Calculated properties

| Compound | Symmetry | Case | expt. | Functional | Remark | Result |
|---|---|---|---|---|---|---|
| A15 Nb3Pt | - | neutral Nb vacancy defect, 32-atom simulation cell, Nb-rich chemical potentials | - | SevenNet-0 (machine-learned potential) | - | E_f 2.12 eV |
| Pt3SSe5 | P31m | 2D sheet, 3L | - | DFT (PBE) | doubtful | ionization potential (IP) 4.96 eV |
| Si2CGe | Pmn2_1 | - | - | MACE-MPA-0 (machine-learned potential) | - | compression modulus 124 GPa |
| tetragonal tungsten disilicide (001) | - | 15.7 Å slab | - | AM05 | - | density of states N(E) averaged over approximately E_F ± 0.2 eV 0.358 states/eV per atom |
| AgPtGa8 | C222 | - | - | DFT (r2SCAN) | doubtful | density of states N(E) averaged over approximately E_F ± 0.4 eV 0.318 states/eV per atom |
| SnGe4Si (11-20) | P3m1 | 4.1-Å-thick slab passivated with hydrogen | - | DFT (PBEsol) | - | surface formation energy with respect to the bulk and H2 molecules 0.294 J m⁻² |
| o-hafnia (100) | Pca2_1 | 10.4 Å slab | bulk HfO2 (phase not stated): band gap = 6.0 eV | HSE06@PBE | - | calculated E_g 6.00 eV |
| Rb4TiSe4 | P-43m | neutral Rb vacancy defect, 36 atoms per supercell | - | hybrid DFT (HSE06) | - | calculated widest band gap in the vicinity of the Fermi level 2.686 eV; calculated electronic gap between occupied and empty levels 0.281 eV; net μ_spin per cell 1 μ_B; highest spin moment of any atom 0.269 μ_B |